Calculated properties

[transition-state theory on rev-vdW-DF2//r²SCAN+rVV10] bare TiN(100), reaction Ru(chd)(CO)3 → Ru(chd)(CO)2* + CO* (Ru(chd)(CO)3 = tricarbonyl(1,3-cyclohexadiene)ruthenium) at a full inhibitor layer of aniline (bound by aniline → C6H6N* + ½ H2; 4.5 per nm²), 1.78 nm² cell, gas at 10 Pa (remark: not checked against measurements; from a constrained structure, not a true saddle; the final products' energy is unknown; with estimated vibrations): log10 of the net rate per site in s⁻¹ at 150 °C, ignoring competing reactions = -55.3, log10 of the net rate per site in s⁻¹ at 250 °C, ignoring competing reactions = -45.3, log10 of the net rate per site in s⁻¹ at 350 °C, ignoring competing reactions = -38.4
[transition-state theory on ωB97M-V//r²SCAN+rVV10] methyl-terminated amorphous SiO₂ with residual OH (2.8 Si-CH₃ and 1.4 OH per nm²), a model of SiOCH, reaction [C2H3O2]* + CoCp(CO)2 → [C2H3O2]Co(C5H5)(CO)* + CO (CoCp(CO)2 = dicarbonyl(cyclopentadienyl)cobalt) at a full inhibitor layer of acetic acid (bound by AcOH + OH* → C2H3O2* + H2O; 0.7 per nm²), in-plane cell area 1.45 nm², pressure of the gas 10 Pa (remark: not checked against measurements; its electronic state is in doubt; one patch of a glass that a learned potential made; the slab may have a lower form; with estimated vibrations): log10 of the net rate per site in s⁻¹ at 150 °C, ignoring competing reactions = -13.6, log10 of the net rate per site in s⁻¹ at 250 °C, ignoring competing reactions = -11.2, log10 of the net rate per site in s⁻¹ at 350 °C, ignoring competing reactions = -9.5
[transition-state theory on r²SCAN+rVV10] clean copper (111) surface, reaction [C4H3S]* + HfCp(NMe2)3 → NMe2* + [C4H3S]Hf(C5H5)(NMe2)2* (HfCp(NMe2)3 = (cyclopentadienyl)tris(dimethylamido)hafnium) at a full inhibitor layer of thiophene (bound by thiophene → C4H3S* + ½ H2; 4.7 per nm²), less one molecule per cell,, in-plane cell area 1.48 nm², pressure of the gas 10 Pa (remark: not checked against measurements; from a constrained structure, not a true saddle; the final products' energy is unknown; with estimated vibrations): log10 of the net rate per site in s⁻¹ at 150 °C, ignoring competing reactions = -22.9, log10 of the net rate per site in s⁻¹ at 250 °C, ignoring competing reactions = -19.0, log10 of the net rate per site in s⁻¹ at 350 °C, ignoring competing reactions = -16.3
[transition-state theory on r²SCAN+rVV10] a-HfO₂ with an OH site density of 6.7 sites/nm², reaction C11H19O2* + H2O → Hthd + OH* at a full inhibitor layer of 2,2,6,6-tetramethyl-3,5-heptanedione (enol) (bound by Hthd + OH* → C11H19O2* + H2O; 1.7 per nm²), in-plane cell area 1.19 nm², pressure of the gas 10 Pa (remark: this method missed its lab check on layers' densities and losses; crowded by its periodic images; one patch of a glass that a learned potential made): log10 of the net rate per site in s⁻¹ at 150 °C, ignoring competing reactions = -9.1, log10 of the net rate per site in s⁻¹ at 250 °C, ignoring competing reactions = -6.8, log10 of the net rate per site in s⁻¹ at 350 °C, ignoring competing reactions = -5.5, log10 of the net rate per site in s⁻¹ at 450 °C, ignoring competing reactions = -4.6
[transition-state theory on optB88-vdW//r²SCAN+rVV10] clean molybdenum (110) surface, reaction MoF6 → MoF4* + F* + F* at a full inhibitor layer of (dimethylamino)trimethylsilane (bound by SiMe3(NMe2) → SiC5H14N* + ½ H2; 2.0 per nm²), less one molecule per cell,, in-plane cell area 1.54 nm², pressure of the gas 10 Pa (remark: not checked against measurements; from a constrained structure, not a true saddle; other bonds change too; with estimated vibrations): log10 of the net rate per site in s⁻¹ at 250 °C, ignoring competing reactions = 4.2, log10 of the net rate per site in s⁻¹ at 400 °C, ignoring competing reactions = 4.1, log10 of the net rate per site in s⁻¹ at 550 °C, ignoring competing reactions = 4.1
[transition-state theory on r²SCAN+rVV10] clean tungsten (110) surface, reaction WF6 → WF5* + F* at a full inhibitor layer of aniline (bound by aniline → C6H6N* + ½ H2; 2.7 per nm²), in-plane cell area 1.48 nm², pressure of the gas 10 Pa (remark: not checked against measurements; from a constrained structure, not a true saddle; the adsorbed precursor is ionized, so this holds only at about one per cell; the inhibitors move aside, over an unknown barrier; the product can fall back, so it assumes a further step that takes 1 s; the top may be a constrained point on the way into the layer; with estimated vibrations): log10 of the net rate per site in s⁻¹ at 250 °C, ignoring competing reactions = -4.7, log10 of the net rate per site in s⁻¹ at 400 °C, ignoring competing reactions = -6.5, log10 of the net rate per site in s⁻¹ at 550 °C, ignoring competing reactions = -7.6
[transition-state theory on r²SCAN+rVV10] disordered RuO2 layer on Ru(0001), with 3.8 OH per nm² (a model of ruthenium's native oxide), carrying the product of O-H* + MoOF4 → O-MoOF3* + HF, reaction MoOF3* + H2 → MoHF3(OH)*, 1.57 nm² cell, gas at 10 Pa (remark: not checked against measurements; one patch of a glass that a learned potential made; the product can fall back, so it assumes a further step that takes 1 s; with estimated vibrations): log10 of the net rate per site in s⁻¹ at 150 °C, ignoring competing reactions = -24.2, log10 of the net rate per site in s⁻¹ at 250 °C, ignoring competing reactions = -21.8, log10 of the net rate per site in s⁻¹ at 350 °C, ignoring competing reactions = -20.2, log10 of the net rate per site in s⁻¹ at 450 °C, ignoring competing reactions = -19.0
[transition-state theory on rev-vdW-DF2//r²SCAN+rVV10] clean ruthenium (0001) surface, reaction Ru(tmm)(CO)3 → C7H5O3Ru* + H* (by C-H scission; Ru(tmm)(CO)3 = tricarbonyl(trimethylenemethane)ruthenium) at a full inhibitor layer of butanoic acid (bound by nPrCOOH → C4H7O2* + ½ H2; 6.3 per nm²), less one molecule per cell,, in-plane cell area 1.57 nm², pressure of the gas 10 Pa (remark: not checked against measurements; assumes that the H is carried off; from a constrained structure, not a true saddle; the inhibitors move aside, over an unknown barrier; the top may be a constrained point on the way into the layer; with estimated vibrations): log10 of the net rate per site in s⁻¹ at 150 °C, ignoring competing reactions = -25.1, log10 of the net rate per site in s⁻¹ at 250 °C, ignoring competing reactions = -20.6, log10 of the net rate per site in s⁻¹ at 350 °C, ignoring competing reactions = -17.6
[transition-state theory on optB88-vdW//r²SCAN+rVV10] amorphous MoO3 with 4.1 OH per nm² (a model of molybdenum's native oxide), reaction Ru(tmm)(CO)3 → Ru(tmm)(CO)2* + CO (Ru(tmm)(CO)3 = tricarbonyl(trimethylenemethane)ruthenium) at a full inhibitor layer of bis(dimethylamino)dimethylsilane (bound by SiMe2(NMe2)2 + H* → SiC4H12N* + C2H7N; 2.0 per nm²), 1.46 nm² cell, gas at 10 Pa (remark: not checked against measurements; a structure isn't fully relaxed; from a constrained structure, not a true saddle; one patch of a glass that a learned potential made; with estimated vibrations): log10 of the net rate per site in s⁻¹ at 150 °C, ignoring competing reactions = -13.5, log10 of the net rate per site in s⁻¹ at 250 °C, ignoring competing reactions = -10.9, log10 of the net rate per site in s⁻¹ at 350 °C, ignoring competing reactions = -9.0
[transition-state theory on r²SCAN+rVV10] Cu₂O(100) surface bearing 5.6 bridging OH groups per nm², representing the native oxide of copper, reaction O-H* + Ru(EtCp)2 → O-Ru(EtCp)* + EtCpH (Ru(EtCp)2 = bis(ethylcyclopentadienyl)ruthenium), in-plane cell area 1.43 nm², pressure of the gas 10 Pa (remark: this method missed its lab check on sticking probabilities): log10 of the net rate per site in s⁻¹ at 150 °C, ignoring competing reactions = -12.7, log10 of the net rate per site in s⁻¹ at 250 °C, ignoring competing reactions = -10.3, log10 of the net rate per site in s⁻¹ at 350 °C, ignoring competing reactions = -8.8, log10 of the net rate per site in s⁻¹ at 450 °C, ignoring competing reactions = -7.7
[transition-state theory on ωB97M-V//r²SCAN+rVV10] β-Si3N4(0001) with 6.0 OH and 6.0 NH per nm², carrying the product of O-H* + Mo(NtBu)2(NMe2)2 → O-Mo(NtBu)2(NMe2)* + HNMe2, reaction Mo(NtBu)2(NMe2)* + H2 → MoH(NtBu)2* + HNMe2, in-plane cell area 1.50 nm², pressure of the gas 10 Pa (remark: not checked against measurements; the adsorbed and transition states count from slightly different forms of the surface; the precursor's own reaction is doubtful; the reference surface relaxed to a lower form; the slab has a lower form): log10 of the net rate per site in s⁻¹ at 150 °C, ignoring competing reactions = -15.6, log10 of the net rate per site in s⁻¹ at 250 °C, ignoring competing reactions = -12.1, log10 of the net rate per site in s⁻¹ at 350 °C, ignoring competing reactions = -9.8, log10 of the net rate per site in s⁻¹ at 450 °C, ignoring competing reactions = -8.1
[transition-state theory on r²SCAN+rVV10] pristine amorphous Al₂O₃, reaction Ru(tmm)(CO)3 → RuC7H6O3* (in which its C bonds to the surface's O; Ru(tmm)(CO)3 = tricarbonyl(trimethylenemethane)ruthenium), in-plane cell area 1.11 nm², pressure of the gas 10 Pa (remark: this method missed its lab check on sticking probabilities; one patch of a glass that a learned potential made; the adsorbed molecule has a nearly broken bond; the product can fall back, so it assumes a further step that takes 1 s; with estimated vibrations): log10 of the net rate per site in s⁻¹ at 150 °C, ignoring competing reactions = -2.1, log10 of the net rate per site in s⁻¹ at 250 °C, ignoring competing reactions = -3.3, log10 of the net rate per site in s⁻¹ at 350 °C, ignoring competing reactions = -5.1, log10 of the net rate per site in s⁻¹ at 450 °C, ignoring competing reactions = -6.4